crystal, symmetry, system, functional, remark, result
P63mc phase of ZnO incorporating 2.6×10²¹ Sb atoms per cm³ in place of 6.25% of its Zn atoms, -, "periodic array of neutral dopants, at the undoped r2SCAN lattice, site symmetry 1, no spin-orbit coupling", r²SCAN, "not checked against measurements; another form is close in energy, and other methods may prefer it; the Fermi level is uncertain", Fermi level above the conduction band edge 1.147 eV
dissociative ionization of gaseous MoO(OH)2 by electron impact to give MoO(OH) + OH⁺ + 2 e⁻, -, -, PBE0-D3(BJ)//ωB97X-D3(BJ), not checked against measurements; a ground state's spin is unsure, thermochemical threshold energy at 0 K 17.23 eV
"HfO2, tetragonal, S.G. P42/nmc, cation sites 6.25% Si and 6.25% Ce", -, "stress-free, Hf28Si2Ce2O64 SQS supercell, one configuration", r2SCAN+rVV10, "the tetragonal cell is distorted, and is tetragonal only on average", volume per cation site 33.56 Å³
"orthorhombic antipolar HfO2 (space group No. 61, Pbca) containing aluminum on 6.25% of its cation sites and charge-balancing oxygen vacancies on 1.56% of its O sites", -, "on a (111) polar-phase template at +3% epitaxial strain, in its own energetically favored orientation, one Hf30Al2O63 quasirandom configuration", r²SCAN, not checked against measurements, energy relative to the monoclinic film 60.6 meV per formula unit
the gas-phase reaction SiCl3(CH2CH2CH3) + Si(NH2)(OSiH3)3 → SiCl2(NH2)(CH2CH2CH3) + SiCl(OSiH3)3, -, second reactant: a molecular model of an amino group on oxide; surface modeled: silicon oxynitride, ωB97M-V//ωB97X-D3(BJ), not checked against measurements, reaction enthalpy at 298 K -2.9 kJ/mol; Gibbs energy of reaction at 100 °C and 1 bar -8.3 kJ/mol; Gibbs energy of reaction at 200 °C and 1 bar -9.3 kJ/mol; Gibbs energy of reaction at 300 °C and 1 bar -10.2 kJ/mol; Gibbs energy of reaction at 400 °C and 1 bar -11.0 kJ/mol
substitutional fluorine impurity (F_O) in amorphous In-Ga-Zn-O of composition In:Ga:Zn = 2:1:1, -, "O site with d(O–Ga) = 1.87 Å and d(O–In) = 2.10, 2.25 Å in the defect-free cell, ε_F at CBM, μ = ½E(F2) and ½E(O2)", r²SCAN, a learned potential made the glass; not checked against measurements; one site in one model, formation energy (charge +1) -1.31 eV
"GaAs(110), with one OH on each top Ga and one H on each top As", -, "etch step *AsH + HF(g) → F (on 1 Ga) + *AsH-H (HF splitting its H-F bond), 1.35 nm² surface cell", r2SCAN+rVV10, "not checked against measurements; an adsorbed atom ends beneath the surface; other bonds change too; the surface is metastable, as it has a lower form", "energy of the same dissociation (from the separated reactants to its lowest product found, which may be bonded otherwise than in the equation) -0.24 eV"
the gas-phase dissociative ionization e⁻ + HfCp2(OH)2 → HfCp2(OH) + OH⁺ + 2 e⁻, -, -, B2GP-PLYP-D3(BJ)//ωB97X-D3(BJ), not checked against measurements, thermochemical threshold energy at 0 K 17.80 eV
interstitial Mo inside the layer in free-standing monolayer 2H-WSe2, -, -, r2SCAN+rVV10, the same atoms are lower as another defect; such values missed their lab check, transition level above valence band (+1/0) 0.39 eV; transition level below conduction band (+1/0) 1.31 eV; transition level relative to the vacuum level (+1/0) -4.96 eV; transition level above valence band (0/-1) 1.65 eV; transition level below conduction band (0/-1) 0.06 eV; transition level relative to the vacuum level (0/-1) -3.70 eV
amorphous indium zinc oxide with an atomic In:Zn ratio of 5:1, -, "O atom (neighbours Zn at 1.98 Å (which has 4 O), In at 2.09 Å (5 O), In at 2.30 Å (6 O), In at 2.31 Å (5 O); 2.71 Å from the defect) at interstitial H (charge -1; as H on metal; nearest metals In at 1.8 Å, In at 2.6 Å, In at 2.7 Å, In at 3.0 Å and In at 3.1 Å)", LAK on r2SCAN geometries, such values missed their lab check; a learned potential made the glass; usually not the lowest form at this charge, quadrupole coupling C_Q of ¹⁷O 3.04 MHz; field-gradient asymmetry η 0.23
monoclinic HfO2, P21/c, "interstitial C, charge +3, spin 1/2, about C1 symmetry, nucleus: Hf with 7 O at 2.03 to 2.23 Å and 1 C at 2.62 Å, 2.62 Å from the atom with the most spin", DD-PBE0 on HSE06 geometries, this charge is never the stable one; the isotropic part lacks core polarization, isotropic ¹⁷⁷Hf hyperfine coupling a 14.2 MHz; axial ¹⁷⁷Hf hyperfine coupling b (A∥ = a + 2b) -0.61 MHz
a-InGaZnO (In:Ga:Zn = 3:1:1), -, "Zn atom (neighbours O at 1.87, 1.94, 1.96 and 2.37 Å; nearest metal Zn at 2.79 Å; 2.82 Å from the defect) at interstitial H (charge +1; as a hydroxyl; nearest metals Zn at 2.4 Å, Zn at 2.4 Å, In at 2.6 Å, Zn at 2.8 Å and Zn at 2.9 Å)", HSE06 on r2SCAN geometries, such values missed their lab check; a learned potential made the glass, quadrupole coupling C_Q of ⁶⁷Zn 42.6 MHz; field-gradient asymmetry η 0.39
amorphous In-Ga-Zn oxide (In:Ga:Zn = 1:1:2), -, "Zn atom (neighbours O at 1.90, 1.96 and 2.00 Å; H at 1.64 Å; nearest metal Zn at 2.70 Å; 1.64 Å from the defect) at an O vacancy holding one H (charge -1; as H on metal; the missing O was bonded to 1 In, 1 Ga and 2 Zn; nearest metals In at 1.7 Å, In at 2.1 Å, Zn at 2.2 Å, Ga at 2.7 Å and Zn at 3.2 Å)", HSE06 ΔSCF on r2SCAN geometries, "not checked against measurements; a learned potential made the glass; metals trap two of the electrons, and in HSE06 such forms are almost never as stable as charge +1; includes a lasting rearrangement of the glass; without the cell's charged background, about 0.2 eV higher per unit of positive charge", core-level Zn 2p binding-energy shift (relative to its element's mean in the defect-free film) -0.23 eV
tetragonal PbTiO3, P4mm, interstitial H, DD-RSH-CAM, a lower state may be missing; this method missed its lab check, transition level above valence band (+1/0) 2.80 eV; transition level below conduction band (+1/0) 1.08 eV; transition level above valence band (0/-1) 3.62 eV; transition level below conduction band (0/-1) 0.26 eV
clean tungsten (110) surface, -, "reaction SiH3(nBu) → SiH2(nBu)* + H* (SiH3(nBu) = butylsilane), supercell area 1.13 nm², p_gas = 10 Pa", transition-state theory on rev-vdW-DF2//r2SCAN+rVV10, this method missed its lab check on sticking probabilities; an upper limit; no saddle was found, log10 of the reaction probability per collision (250 °C) 0.0
bare Cu(111), -, "reaction benzotriazole → C6H4N3* + H* (by N-H scission), 0.88 nm² cell", r2SCAN+rVV10, this method missed its lab check on barriers, activation barrier (from the adsorbed state) 0.79 eV; transition-state energy (relative to the separated reactants) -0.33 eV
amorphous-phase InGaZnO4, -, "O atom (bonded to 2 In and 1 Ga; 3.48 Å from the defect) at an O vacancy holding one H (charge -1; as H on metal; the missing O was bonded to 3 In and 1 Ga; nearest metals Ga at 1.5 Å, Zn at 1.9 Å, Ga at 2.2 Å, Zn at 3.2 Å and Ga at 3.3 Å)", r²SCAN, "not checked against measurements; a learned potential made the glass; metals trap two of the electrons, and in HSE06 such forms are almost never as stable as charge +1; without the cell's charged background, about 0.2 eV higher per unit of positive charge; with the core hole its sign may differ", initial-state O 1s binding-energy shift (relative to its element's mean in the defect-free film) -0.28 eV; initial-state O 1s binding-energy shift (relative to the same atom without the defect) -0.13 eV
B1 MgO, -, "O_{i} center, charge +1, spin 1/2, about C2h symmetry, nucleus: Mg with 6 O at 1.94 to 2.17 Å, 1.95 Å from the atom with the most spin, mean of 4 alike", PBEsol on HSE06 geometries, -, quadrupole coupling eQVzz/h of ²⁵Mg -8.72 MHz; net spin on the atom (in its Voronoi cell) -0.001 electrons
the aqueous cleavage of the Si-O bond of Si(OH)3-OH by HF, -, "1 further explicit water, etchant at 1 mol/L, associative path", ωB97M-V/C-PCM//B3LYP-D4, this method missed its lab check; the change with temperature is unreliable, "log10 of the Eyring rate per bond in s⁻¹ (80 °C, 1 mol/L of etchant) -1.3"
anatase TiO2 supercell of 8 formula units with 1 O replaced by N and 1 H added interstitially, -, "lowest-energy ordering found, stress-free Cm structure, ideal anatase setting with a ≤ b, clamped single-domain response at 0 K", GGA-PBEsol, the same calculation in r2SCAN+rVV10 missed its lab check, mean static permittivity 50.7; static permittivity along a 56.5; static permittivity along b 66.2; static permittivity along c 29.4
the gas-phase ion-pair formation e⁻ + SbH2Cl → SbH2⁺ + Cl⁻ + e⁻, -, -, ωB97M-V//ωB97X-D3(BJ), not checked against measurements, thermochemical threshold energy at 0 K 8.25 eV
gas-phase formation of HfCl3I and SiH2ClI from HfCl4 and SiH2I2 via ligand exchange, -, -, CCSD(T)//ωB97X-D3(BJ), "not checked against measurements; its basis overbinds saddles with such heavy atoms, so the barrier is probably too low", "activation enthalpy at 298 K (from separated reactants, singlet path) 78.6 kJ/mol"
β-Si3N4(0001) with 6.0 NH2 and 6.0 NH per nm², -, "C atom (in C9H24HfN3; bonded to 2 H, N and C; one of 3 alike) of the adsorbed product of the step N-H* + Hf(NEtMe)4 → N-Hf(NEtMe)3* + HNEtMe, coverage 0.67 per nm²", PBEsol ΔSCF on r2SCAN+rVV10 geometries, not checked against measurements; the product may have lower forms, "core-level C 1s binding-energy shift (relative to C bonded to 2 H, N and C in gaseous Hf(NEtMe)4) -1.38 eV"
dissociation of adsorbed CH2CHCHCO into adsorbed CHCHCHCO and H on Ru(0001), -, -, harmonic transition-state theory on r2SCAN+rVV10//rev-vdW-DF2, the same calculation in rev-vdW-DF2 missed its lab check on barriers, "log10 of the forward rate constant in s⁻¹ (200 °C) 10.2; log10 of the forward rate constant in s⁻¹ (300 °C) 10.7; log10 of the forward rate constant in s⁻¹ (400 °C) 11.0; log10 of the backward rate constant in s⁻¹ (300 °C, per site at unit coverages) 5.8; log10 of the reaction probability per collision from the gas (300 °C) 0.0"